DFT results

The point defect V_Te^{0} (3-fold site) in GeBiTe3 in P-1, No. 2 (supercell size: 30 atoms, reference: pure elements) was studied in DFT (LDA) (remark: doubtful: it includes the strain energy of another functional's geometry), where its E_f equals 0.7 eV.
Within SevenNet-l3i5 (machine-learned potential), the point defect V_P^{0} (site 3 of 3) in ordered Ta0.125Nb0.875As0.375P0.625 in C2, No. 5 (supercell size: 32 atoms, reference: pure elements) is found to have an E_f of 3.5 eV.
Within MACE-MPA-0 (machine-learned potential), the point defect V_Ir^{0} in ZnIr2Hf in Fm-3m, No. 225 (supercell size: 32 atoms, reference: pure elements) is found to have an E_f of 1.3 eV.
The point defect V_La^{0} (site 4 of 5) in In3La12Mg in P4/mmm, No. 123 (supercell size: 32 atoms, reference: pure elements) was studied in PET-MAD-S 1.6 (machine-learned potential), where its E_f equals 0.9 eV.
Within DFT-PBEsol, a neutral Ta vacancy in Ti2NbTa2C5 in R-3m (40-atom cell, from the pure elements) is found to have an E_f of 6.1 eV.
Within DFT-r2SCAN, a neutral O vacancy (next to 1 Mg, 2 Si and 1 Zn) in MgZn3Si2O8 in Imm2 (28-atom cell, from the pure elements) is found to have an E_f of 6.1 eV.
The point defect V_Ti^{0} in Nb2AlTiC4 in P-1, No. 2 (supercell size: 32 atoms, reference: pure elements) was studied in r2SCAN+D3(BJ)-ATM, where its E_f equals 7.8 eV.
The point defect V_Sn^{0} in SnSr2Ge2 in P4/mbm, No. 127 (supercell size: 30 atoms, reference: pure elements) was studied in DFT-r2SCAN (remark: doubtful: the cell's symmetry or starting geometry may have kept it from a lower structure), where its E_f equals 1.3 eV.
The point defect V_Ti^{0} in Ti2Ga2O7 in P21/c, No. 14 (supercell size: 44 atoms, reference: pure elements) was studied in DFT-r2SCAN (remark: doubtful: it includes the strain energy of another functional's geometry), where its E_f equals 13.5 eV.
The point defect V_Br^{0} (3-fold site) in Sc2Br2Cl in C2/m, No. 12 (supercell size: 30 atoms, reference: pure elements) was studied in PET-OMat-S+D3(BJ) (machine-learned potential), where its E_f equals 4.0 eV.
The point defect V_Sb^{0} (site 3 of 5) in Ga4In3As2Sb5 in P1, No. 1 (supercell size: 28 atoms, reference: pure elements) was studied in DFT-HSE06 (remark: doubtful: it includes the strain energy of another functional's geometry), where its E_f equals 3.3 eV.
Within DFT-PBEsol, the point defect V_Se^{0} in AlNaSe2 in I-42d, No. 122 (supercell size: 32 atoms, reference: pure elements) is found to have an E_f of 2.7 eV.
Within r2SCAN+rVV10, the point defect V_Cs^{0} in Sn2BaCs2Te4 in C2/m, No. 12 (supercell size: 27 atoms, reference: pure elements) is found to have an E_f of 2.9 eV.
The point defect Si_i^{0} in Mg15Si in P-6m2, No. 187 (in the silicon-rich limit, using a cell of 48 atoms) was studied in DFT-HSE06 (remark: doubtful: it includes the strain energy of another functional's geometry), where its E_f equals 0.7 eV.
The point defect Sb_Ca^{0} in InPd4Ca2Sb3 in P-4m2, No. 115 (supercell size: 30 atoms, reference: pure elements) was studied in PET-OMAD-S (machine-learned potential), where its E_f equals 2.7 eV.
Within SevenNet-l3i5 (machine-learned potential), the point defect V_Ga^{0} in Al2GaN3 in P4/nmm, No. 129 (supercell size: 48 atoms, reference: pure elements) is found to have an E_f of 3.1 eV.